DFT results

| formula | symmetry | case | functional | remark | emission FWHM at 0 K for electron capture in charge state +1 [eV] |
|---|---|---|---|---|---|
| diamond cubic Si | Fd-3m | Al on Si's site next to interstitial C, net spin 0 μB at charge +1 and 1 μB at charge 0, in a metastable form at charge +1 | DFT-HSE06 | the same atoms are lower as another defect; one charge would lose its carrier to a band; such values missed their lab check | 0.11 |